Q: What does PET-OMAD-S (machine-learned potential) give for orthorhombic Sc2PtCdZn2 (space group No. 38)?
A: The E_f is -0.6 eV atom⁻¹.

Task: estimate the PET-OMat-S (machine-learned potential) result for trigonal ZrSiGe2 (space group No. 156) (remark: without LO-TO splitting).
Answer: top zone-centre optical mode 324 1/cm